Relaxed structures from a DFT study of interstitial O near the interface of Hf0.5Zr0.5O2/SiO2 on Si(001)

They can include metastable forms and reference structures, such as a clean host or a free molecule. Learned potentials proposed many of the starting structures, and made any amorphous part.

A periodic cell (H8Hf34O261Si244Zr32), relaxed in HSE06:
579
Lattice="10.8885 10.8885 0 -10.8885 10.8885 0 1.0861 -0.355 38.0228" pbc="T T T"
O -8.032 13.61 0.149
O -2.563 8.109 0.213
O 2.861 13.615 0.167
O -2.564 18.993 0.229
Si -1.42 9.262 0.267
Si -6.856 14.734 0.29
Si 4.035 14.742 0.303
Si -1.422 20.146 0.29
Si 1.604 1.714 0.411
Si 2.013 7.05 0.389
Si -6.773 9.39 0.435
Si 4.113 9.385 0.434
Si 1.605 12.614 0.434
Si 2.019 17.941 0.379
Si -3.674 6.963 0.499
Si -3.678 17.85 0.519
Si -1.704 3.571 0.625
Si -3.379 12.675 0.582
Si 7.511 12.684 0.601
Si -1.707 14.456 0.623
Si 0.25 8.149 1.552
Si -8.051 10.942 1.629
Si 2.84 10.942 1.629
Si 0.254 19.03 1.558
Si 3.034 5.456 1.726
Si -5.244 8.188 1.748
Si -2.398 10.901 1.721
Si 8.487 10.902 1.732
Si -5.212 13.667 1.662
Si 5.676 13.674 1.675
Si 3.031 16.352 1.729
Si 0.112 2.754 1.849
Si -2.567 5.385 1.809
Si 5.64 8.19 1.756
Si -2.567 16.267 1.817
Si 0.107 13.651 1.861
Si -1.094 6.797 3.001
Si -9.353 9.534 3.004
Si 1.534 9.537 3.001
Si -3.849 9.57 3.049
Si -6.612 12.269 2.984
Si 4.276 12.269 2.987
Si -1.093 17.68 3.006
Si 1.565 4.154 3.068
Si -6.54 6.804 3.131
Si 4.347 6.799 3.132
Si 7.036 9.569 3.057
Si 1.561 15.05 3.073
Si -1.095 1.294 3.196
Si -3.957 4.113 3.165
Si -1.1 12.182 3.196
Si -3.961 14.993 3.164
Si -2.532 2.712 4.437
Si 0.221 5.49 4.439
Si -7.969 8.195 4.389
Si -2.476 8.168 4.373
Si 2.917 8.194 4.385
Si -5.251 10.918 4.385
Si 5.634 10.919 4.388
Si -7.954 13.632 4.381
Si -2.534 13.597 4.439
Si 2.931 13.633 4.38
Si 0.22 16.379 4.449
Si -2.477 19.054 4.375
Si -5.239 5.473 4.54
Si -10.624 10.839 4.499
Si 0.265 10.841 4.496
Si -5.239 16.358 4.54
Si -1.152 4.098 5.771
Si 4.257 4.088 5.805
Si -3.826 6.842 5.804
Si 1.573 6.852 5.777
Si -6.597 9.55 5.761
Si -1.145 9.505 5.793
Si 4.287 9.548 5.76
Si -9.277 12.265 5.788
Si -3.901 12.256 5.781
Si 1.61 12.266 5.787
Si 6.986 12.259 5.777
Si -1.153 14.983 5.774
Si 4.255 14.976 5.801
Si -3.826 17.728 5.806
Si 1.574 17.739 5.781
Si -1.148 20.391 5.796
Si 0.218 2.737 7.128
Si 2.917 5.485 7.133
Si -5.22 8.2 7.136
Si 5.665 8.199 7.135
Si -2.515 10.895 7.111
Si 8.366 10.894 7.109
Si -5.244 13.625 7.139
Si 0.219 13.623 7.131
Si 5.639 13.624 7.135
Si 2.917 16.368 7.134
Si -2.49 5.457 7.162
Si 0.214 8.168 7.161
Si -7.929 10.914 7.159
Si 2.955 10.914 7.158
Si -2.49 16.344 7.164
Si 0.212 19.053 7.163
Si -1.171 1.374 8.467
Si -3.891 4.093 8.487
Si 1.564 4.13 8.48
Si -6.589 6.82 8.487
Si -1.139 6.82 8.529
Si 4.299 6.824 8.49
Si -9.312 9.538 8.492
Si 1.575 9.542 8.497
Si -3.85 9.557 8.494
Si 7.027 9.559 8.496
Si -6.568 12.277 8.521
Si -1.167 12.262 8.476
Si 4.316 12.274 8.521
Si -3.884 14.981 8.497
Si 1.567 15.012 8.485
Si -1.14 17.704 8.535
Si 2.958 2.804 9.823
Si 0.175 10.884 9.829
Si 11.06 10.88 9.815
Si 8.343 13.608 9.842
Si 2.958 13.682 9.833
Si -5.236 5.457 9.856
Si 0.216 5.459 9.877
Si 5.654 5.461 9.858
Si -7.93 8.194 9.853
Si -2.513 8.191 9.873
Si 2.957 8.198 9.858
Si 8.367 8.192 9.868
Si -5.179 10.923 9.859
Si 5.694 10.921 9.869
Si -2.532 13.612 9.856
Si 0.219 16.341 9.88
Si 1.563 1.398 11.047
Si 1.567 12.284 11.075
Si -1.212 4.107 11.171
Si -3.894 6.83 11.208
Si 1.588 6.839 11.213
Si 6.991 6.837 11.214
Si -6.516 9.545 11.183
Si 4.357 9.547 11.207
Si 9.705 9.554 11.25
Si -1.192 14.992 11.196
Si 1.591 17.722 11.211
Si 4.317 4.122 11.261
Si -1.178 9.554 11.262
Si -3.855 12.26 11.281
Si 7.023 12.261 11.281
Si 4.32 15.005 11.264
Si 0.159 2.671 12.391
Si -7.899 11.005 12.362
Si 2.971 10.994 12.41
Si 0.184 13.563 12.437
Si -2.547 5.482 12.564
Si 2.968 5.535 12.598
Si -5.193 8.192 12.625
Si 0.223 8.19 12.576
Si 5.684 8.188 12.642
Si -5.208 13.636 12.643
Si -2.535 16.387 12.565
Si 2.974 16.418 12.598
Si 0.221 19.081 12.559
Si -2.551 10.868 12.696
Si 8.327 10.862 12.685
Si 5.678 13.635 12.657
Si 1.509 4.059 13.657
Si -9.202 9.634 13.679
Si 1.67 9.62 13.746
Si 1.536 14.961 13.712
Si -1.162 6.838 13.924
Si -6.611 12.227 13.914
Si -1.096 12.23 13.925
Si 4.277 12.232 13.938
Si 9.777 12.24 13.894
Si -1.152 17.744 13.937
Si -3.87 4.143 14.016
Si -6.616 6.924 14.037
Si -3.867 15.037 13.99
Si 4.254 6.926 14.063
Si -3.88 9.497 14.146
Si 7.006 9.498 14.152
Si 2.6 2.55 15.02
Si 0.044 5.194 15.041
Si 0.565 0.21 15.084
Si 2.619 13.442 15.082
Si 0.047 16.103 15.068
Si -2.164 2.986 15.181
Si -7.608 8.785 15.155
Si 3.288 8.797 15.218
Si -5.798 10.418 15.21
Si 5.101 10.426 15.226
Si 0.568 11.093 15.166
Si -2.162 13.895 15.158
Si -5.019 5.777 15.329
Si 5.87 5.764 15.312
Si -2.643 7.87 15.471
Si 8.239 7.874 15.485
O 1.559 1.413 15.575
O -1.044 4.098 15.65
O 1.564 12.308 15.591
O -1.053 15.008 15.648
O 7.065 6.782 15.746
O -3.82 6.788 15.778
H 0.84 5.814 16.122
H 0.808 16.718 16.177
O 3.008 3.453 16.312
O 3.009 14.247 16.436
O 0.265 21.098 16.431
O -2.743 13.149 16.483
O 8.162 13.118 16.515
O 0.344 10.287 16.576
H -5.532 10.835 16.616
H 5.383 10.844 16.629
O 2.461 19.516 16.595
O 5.202 5.354 16.735
O 2.518 8.691 16.693
O 5.164 16.266 16.739
O -1.964 8.142 16.951
O -2.027 19.003 16.997
Si 1.247 20.235 17.409
Si 1.32 9.406 17.547
Si 2.574 3.463 17.868
O -0.84 5.98 17.991
Si -3.004 13.598 18.01
Si 7.881 13.626 18.026
Si 2.554 14.32 17.987
O -4.425 14.372 18.026
O 6.455 14.393 17.978
O 1.071 4.073 18.058
O 1.051 14.959 18.125
O -0.909 16.845 18.075
Si -1.079 7.567 18.198
O 0.363 8.295 18.223
Si -5.55 15.519 18.161
Si 5.319 15.528 18.16
Si -1.118 18.441 18.231
O 0.334 19.139 18.155
O 2.615 1.937 18.352
O -1.662 3.548 18.461
O -8.99 10.305 18.521
O -1.664 14.386 18.497
O 3.821 4.219 18.601
Si -0.388 4.558 18.631
O 2.579 12.846 18.613
O 3.819 15.118 18.647
O 2.01 10.295 18.709
Si -0.414 15.426 18.703
O -3.288 12.291 18.885
O 7.603 12.398 19.01
O -4.945 5.571 19.33
O 5.941 5.576 19.328
Si -8.867 11.697 19.308
O -1.829 7.807 19.639
Si 2.028 11.677 19.564
O -1.791 18.775 19.697
O 0.55 1.351 19.781
O 0.485 12.069 19.916
O -4.248 10.084 19.988
O 6.721 10.128 20.014
O -0.186 4.757 20.214
Si -3.402 11.449 20.241
Si 7.612 11.467 20.317
O -0.218 15.633 20.283
O 9.203 11.147 20.565
O -7.937 11.502 20.597
O -1.856 11.165 20.675
Si -4.526 5.2 20.856
O 2.909 11.564 20.906
Si -4.513 16.129 20.858
Si -0.392 1.071 21.046
O -3.082 4.532 21.101
Si -1.661 8.02 21.245
Si -0.519 11.911 21.15
O -3.075 15.476 21.16
Hf -4.912 8.742 21.267
Hf 5.99 8.874 21.329
Si -1.682 18.964 21.307
O 6.361 6.732 21.521
O -4.054 12.241 21.493
O -5.614 15.078 21.469
O 5.234 15.096 21.488
O -4.531 6.668 21.555
O -6.801 8.258 21.561
O 3.27 5.809 21.718
O -0.503 8.979 21.665
O 7.121 12.138 21.686
O 3.205 16.727 21.743
Zr -1.19 4.511 21.827
O -0.599 19.968 21.835
O -0.798 2.411 21.932
Zr -1.189 15.367 21.92
O 4.166 8.284 21.953
O -3.019 8.549 22.032
O -0.811 13.317 21.955
O 2.78 3.22 22.056
O -1.544 6.6 22.078
O 7.826 8.626 22.087
O -1.556 17.542 22.107
O 0.523 0.388 22.227
Si 3.863 4.386 22.186
O 1.587 7.748 22.192
O 1.554 18.691 22.218
O 2.84 14.121 22.276
Si 3.862 15.354 22.27
Si 3.043 7.231 22.428
O 0.223 11.193 22.406
Si 3.051 18.213 22.356
Hf -8.109 11.995 22.48
O 5.389 10.347 22.604
O -5.255 10.01 22.755
Hf 3.204 12.005 22.821
O 0.37 4.824 23.184
Zr 0.737 9.265 23.188
Zr 0.756 20.202 23.218
O -8.188 10.077 23.319
Hf -4.437 11.753 23.349
O 0.368 15.699 23.27
Zr -3.299 6.75 23.394
Zr 7.57 6.757 23.394
O 2.641 10.034 23.358
O -6.393 12.402 23.46
Hf 6.559 11.815 23.576
O 4.91 12.892 23.625
O 1.542 1.969 23.795
O -4.434 5.119 23.809
O 1.675 12.739 23.834
O -4.505 16.039 23.821
O 3.855 4.518 23.865
O 3.828 15.631 23.914
Hf -0.458 1.682 23.996
O -2.049 4.938 23.973
O -2.41 11.981 23.959
Hf -0.316 12.422 24.045
O 8.391 12.975 24.027
O -2.08 15.945 23.999
O 3.417 18.316 24.04
O 3.348 7.19 24.09
O -2.183 13.398 24.15
Hf 1.837 3.92 24.23
O -4.945 7.713 24.23
O 5.859 7.683 24.157
Zr 4.457 9.265 24.193
Hf 1.894 14.767 24.289
Zr -6.471 9.436 24.394
O 0.606 7.841 24.721
Zr -0.463 6.048 24.787
O 10.682 10.753 24.754
Zr -0.439 17.009 24.786
O -2.117 18.452 24.834
O 0.626 18.833 24.787
O -2.092 7.494 24.852
O 6.287 10.188 24.898
O -0.094 10.606 24.87
O -4.509 13.117 24.864
Hf 4.968 5.969 25.04
Zr 7.494 14.594 25.026
Hf 5.07 16.903 25.027
Zr -3.483 14.806 25.128
O -4.788 10.473 25.232
O 3.776 11.282 25.233
O 0.071 3.139 25.337
O 0.216 13.981 25.378
O 1.392 5.506 25.508
O -7.296 11.129 25.462
O 1.416 16.47 25.519
O 6.582 12.587 25.616
Zr -6.439 13.063 25.585
O 2.685 3.061 25.933
O 5.604 14.965 25.896
O 2.762 13.949 26.002
Hf 2.119 7.346 26.105
O 3.666 8.778 26.062
Zr 4.606 13.129 26.06
O -5.412 15.046 26.105
Hf 2.184 18.292 26.107
O -4.08 6.146 26.334
O 6.789 6.248 26.291
O -7.1 8.772 26.291
O 3.737 6.123 26.61
O 8.705 9.782 26.574
O -1.124 16.884 26.646
O 3.778 16.975 26.579
O -1.063 5.965 26.673
O -2.327 9.768 26.713
Hf 8.33 7.642 26.827
Hf 10.621 10.497 26.839
Zr 6.876 10.652 26.773
O -2.882 3.672 26.95
Hf -2.536 7.531 26.851
Hf -0.404 10.43 26.874
O 1.245 9.115 26.99
Zr 3.034 10.454 26.992
O 1.484 11.665 27.011
O 1.34 20.059 27.031
O 1.556 0.807 27.116
O -0.882 1.5 27.109
Zr -4.221 10.445 27.136
O -0.946 12.36 27.128
O -3.01 14.603 27.061
Hf 0.963 2.735 27.222
Hf 0.943 13.582 27.235
Zr -7.742 10.474 27.284
O -6.027 12.129 27.359
O 4.83 11.555 27.489
O -4.262 8.484 27.612
O 6.581 8.814 27.633
Zr 6.516 15.668 27.876
Zr -4.409 15.929 27.961
O 1.828 6.848 28.133
O -0.934 7.888 28.142
O 5.018 14.134 28.144
O 1.884 17.792 28.15
O -0.936 18.784 28.105
O -0.478 3.907 28.296
O 7.371 11.942 28.266
O -3.624 11.982 28.348
O -0.502 14.802 28.282
O 2.285 3.739 28.428
O 2.278 14.6 28.426
Hf -2.02 13.395 28.458
Hf 8.901 13.371 28.46
Zr 3.236 16.351 28.513
Zr 3.335 5.51 28.605
O -2.871 6.073 28.613
O -2.884 17.12 28.613
O 4.882 3.882 28.656
Hf -0.928 5.837 28.848
Hf -0.965 16.734 28.824
O 5.176 6.507 28.908
O -5.876 10.009 28.865
O 10.53 10.353 28.927
O 5.17 17.04 28.926
O 2.808 9.647 28.978
O -0.289 10.319 28.974
Zr 0.813 8.506 29.08
Zr 0.696 19.414 29.128
Zr -5.265 13.033 29.162
O -8.445 9.776 29.254
Zr 5.678 12.594 29.31
Hf -5.141 8.05 29.373
O 0.91 1.874 29.517
Hf 5.808 8.378 29.488
O 0.9 12.746 29.496
O 7.276 14.294 29.473
O -3.59 14.402 29.496
O 5.447 10.463 29.837
O -7.014 12.321 29.936
O 3.744 12.341 29.968
O 0.171 6.93 30.23
O 0.139 17.766 30.215
Hf 2.384 2.917 30.308
Hf 2.374 13.792 30.324
O -3.552 8.249 30.413
O 9.231 12.746 30.364
O -1.655 12.767 30.358
O 2.959 15.925 30.439
O 2.881 5.085 30.481
O 7.392 8.19 30.513
Hf -7.209 10.335 30.57
Hf 3.583 10.331 30.633
Zr -0.022 11.366 30.684
Zr 10.849 11.366 30.684
O -1.329 4.63 30.835
O -1.345 15.533 30.846
O -6.325 8.532 30.972
O 4.434 8.467 31.006
O 0.923 9.355 30.995
O 0.591 20.219 31.05
O -5.029 13.411 31.318
O 5.825 13.404 31.336
Zr -2.968 14.135 31.505
Zr 7.91 14.122 31.484
O -8.85 11.696 31.633
O 1.077 3.659 31.749
O 1.985 11.734 31.71
O 1.066 14.565 31.735
Si -3.189 8.438 31.971
Si -0.294 4.467 32.052
Si 7.705 8.396 32.078
Si -0.302 15.36 32.054
O 3.515 3.338 32.158
O -3.788 4.949 32.16
Hf 0.273 7.843 32.228
O -1.72 7.906 32.232
O 3.49 14.232 32.193
O -3.799 15.841 32.196
O -3.452 9.988 32.348
O 2.425 18.096 32.295
Hf 0.209 18.7 32.288
O 2.404 7.192 32.361
O 7.531 9.955 32.42
O -1.028 11.005 32.393
O -1.763 18.651 32.384
O 9.906 11.117 32.455
Zr 2.522 16.059 32.538
Zr 2.52 5.165 32.573
Si -6.029 13.471 32.6
Si 4.836 13.475 32.627
O 0.343 5.789 32.71
O -7.642 9.818 32.721
O -3.101 12.606 32.744
O 7.764 12.605 32.736
O 0.36 16.661 32.732
O -4.353 7.606 32.833
O 3.222 9.829 32.805
O 6.48 7.611 32.899
Hf -6.809 7.934 33.033
Si -2.506 11.141 33.018
Si -8.09 11.344 33.045
O -6.571 11.973 32.96
O 4.284 11.992 33.018
O 4.771 16.849 33.036
O 4.741 5.938 33.065
Hf 4.071 7.941 33.053
Si 8.416 11.17 33.053
Si 2.772 11.356 33.105
O -1.098 3.567 33.171
Si 6.384 5.948 33.217
Si -4.47 5.959 33.182
O -1.098 14.454 33.173
O -5.443 14.188 33.94
O 0.3 8.703 34.019
O 5.435 14.208 33.955
O 0.292 19.594 34.048
O 1.968 0.771 34.358
O 1.941 11.665 34.418
O 2.439 5.217 34.529
O 2.472 16.131 34.494
O -3.672 5.848 34.596
O -2.672 10.931 34.635
O -3.696 16.734 34.628
O 8.233 10.969 34.666
Si -0.885 3.42 34.826
Si -0.892 14.305 34.831
O 3.431 7.627 34.917
O 3.432 18.538 34.888
O 0.636 2.849 35.169
O 0.636 13.767 35.184
O -1.609 7.452 35.341
O -2.071 13.355 35.347
O 3.498 2.523 35.412
O -1.235 4.896 35.377
O 3.488 13.434 35.439
O 8.806 13.392 35.362
O -1.262 15.771 35.387
O -1.609 18.328 35.377
Si 1.976 1.922 35.515
Si 2.458 6.475 35.545
Si -0.122 8.14 35.457
Si 1.968 12.835 35.549
Si -5.77 13.677 35.468
Si 5.111 13.698 35.484
Si 2.473 17.373 35.528
Si -0.125 19.019 35.485
Si -2.378 6.05 35.569
O -4.682 12.459 35.624
O 6.201 12.482 35.642
Si -2.396 16.931 35.591
Si -3.076 12.115 35.658
Si 7.808 12.147 35.68
O 0.955 7 35.838
O 0.966 17.879 35.832
O -0.081 9.226 36.695
O -5.451 14.687 36.708
O 5.434 14.707 36.724
O -0.072 20.104 36.718
O 1.9 1.224 36.976
O 2.884 5.907 37.007
O 1.885 12.143 37.009
O 2.91 16.807 36.986
O -3.002 5.99 37.066
O -3.011 16.871 37.09
H -5.043 9.608 37.246
H 5.843 9.6 37.244
O -2.732 11.669 37.16
O 8.151 11.691 37.178
H -0.149 3.632 37.311
H -0.145 14.531 37.316
O -6.777 7.911 37.984
O 4.111 7.902 37.989
